We ran r2SCAN on the (100) facet of tetragonal WMoN (I-4m2) (8.5 Å thick) and found that its γ_surf is 2.01 J/m^2.

We ran PBEsol on the (001) facet of monoclinic CoNiGeSi (P21/m) (17.5 Å thick) and found that its γ_surf is 1.96 J/m^2.